Calculated properties

crystal	space group	functional	formation enthalpy [eV atom⁻¹]
(HF)(NF3)	P21	r²SCAN+D4	-0.9
Ti2AlB2	P-6m2	DFT (r2SCAN)	-0.8
SrRu2Sb2	I4/mmm	DFT-PBEsol	-0.4
scheelite-type yttrium orthovanadate	-	DFT (r2SCAN)	-3.3
HgUO4	R-3m	r²SCAN+rVV10	-2.3
YMgCu	P-62m	DFT (r2SCAN)	-0.2
beta-copper mercury iodide	-	r²SCAN+D4	-0.3
orthorhombic bismuth metasilicate	Cmc21	DFT (r2SCAN)	-2.0
TlGeI2Br	Cm	r²SCAN+rVV10	-0.5
Heusler Fe2VSi	-	DFT (r2SCAN)	-0.4
LiSrAuSnP	P3m1	DFT (r2SCAN)	-0.6
cesium selenocyanate	P4mm	r²SCAN+rVV10	-0.4
CsWO3F	Pmn21	DFT (r2SCAN)	-2.6
Nd2V2O4(SeO3)4·H2O	C2/c	DFT (r2SCAN)	-1.9
Cs2LiScF6	Fm-3m	DFT (r2SCAN)	-3.6
Sc2CBr2	R-3m	rev-vdW-DF2	-1.4